r2SCAN+rVV10 run on Br3ITh (No. 12) finished: band centre from the valence band top (filled shells, Br 4p) = -1.69 eV
r2SCAN meta-GGA run on BLaPd3 (No. 99) finished: field gradient Vzz (La) = -5.44 ×10²¹ V/m², field gradient's asymmetry (La) = 0.00, quadrupole coupling size (La) = 27.1 MHz, highest NQR line (La) = 5.80 MHz, field gradient Vzz (B) = -0.61 ×10²¹ V/m², field gradient's asymmetry (B) = 0.00